DFT results

Mn3BaS4 [Cmc2_1]
functional: r2SCAN
mean atomic volume: 23.1 Å³/atom

Au2RuTe3 [Pm]
functional: r²SCAN+rVV10
mean atomic volume: 23.7 Å³/atom